Computed values

tetragonal CrBa₂O₄ (space group I4/mmm) (in the unit cell of Ba₂MoO₄) was studied in PBEsol, where its net magnetization equals 0.29 μB/atom.
rhombohedral PrNaSe₂ (space group R3̄m) was studied in GAM, where its net magnetization equals 0.50 μB/atom.
rhombohedral CrAuS₂ (space group R3̄m) ((101̄0) biaxial strain, ε∥ = +2%, ε⊥ = 0) was studied in WC, where its net magnetization equals 0.00 μB/atom.
Within r2SCAN, monoclinic VTi₂CN₂ (space group Cm) is found to have a net magnetization of 0.23 μB/atom.
Within BEEF-vdW, MnFe2Pt (space group R-3m) (remark: not the ground state) is found to have a net magnetization of 2.28 μB/atom.
Within r²SCAN+SOC, trigonal Bi₂Mn₂Eu (space group P3̄m1) (remark: not the ground state) is found to have a net magnetization of 3.26 μB/atom.
MnFe2Co3 (space group P4/mmm) was studied in LDA, where its net magnetization equals 2.21 μB/atom.
orthorhombic Ag₂TiSc (space group Pmma) was studied in PBEsol+SOC, where its net magnetization equals 0.23 μB/atom.
monoclinic NiCoIr₂ (space group C2/m) (+1.5% [100] uniaxial strain, lateral dimensions fixed) was studied in r2SCAN, where its net magnetization equals 0.96 μB/atom.
cubic Ni₂ZnSb (space group Fm3̄m) (in the unit cell of MgNi₂Sb) was studied in MS2, where its net magnetization equals 0.00 μB/atom.
tetragonal Pd₅IrAs (space group P4/mmm) was studied in MS-B86bl, where its net magnetization equals 0.21 μB/atom.
Within HISS, tetragonal PtMn₃As (space group P4̄m2) is found to have a net magnetization of 0.00 μB/atom.